gaseous CF3COOH, name: trifluoroacetic acid
functional: G0W0@ωB97X-D3(BJ)//ωB97X-D3(BJ)
remark: not checked against measurements
binding energy of occupied level 10, counted from the highest, with levels of like energy grouped: 20.3 eV
binding energy of occupied level 11, counted from the highest, with levels of like energy grouped: 21.0 eV
binding energy of occupied level 12, counted from the highest, with levels of like energy grouped: 22.8 eV
binding energy of occupied level 13, counted from the highest, with levels of like energy grouped: 25.4 eV
binding energy of occupied level 14, counted from the highest, with levels of like energy grouped: 33.2 eV
binding energy of occupied level 15, counted from the highest, with levels of like energy grouped: 35.6 eV

gaseous BMe(NMe3), name: methyl(trimethylamine)boron
functional: G0W0@ωB97X-D3(BJ)//ωB97X-D3(BJ)
remark: not checked against measurements
binding energy of occupied level 10, counted from the highest, with levels of like energy grouped: 21.0 eV
binding energy of occupied level 11, counted from the highest, with levels of like energy grouped: 22.0 eV
binding energy of occupied level 12, counted from the highest, with levels of like energy grouped: 23.9 eV
binding energy of occupied level 13, counted from the highest, with levels of like energy grouped: 30.1 eV

gaseous SeMe(NCO), name: (isocyanato)(methyl)selenium
functional: G0W0@ωB97X-D3(BJ)//ωB97X-D3(BJ)
remark: not checked against measurements
binding energy of occupied level 10, counted from the highest, with levels of like energy grouped: 21.7 eV
binding energy of occupied level 11, counted from the highest, with levels of like energy grouped: 24.7 eV
binding energy of occupied level 12, counted from the highest, with levels of like energy grouped: 29.2 eV
binding energy of occupied level 13, counted from the highest, with levels of like energy grouped: 33.9 eV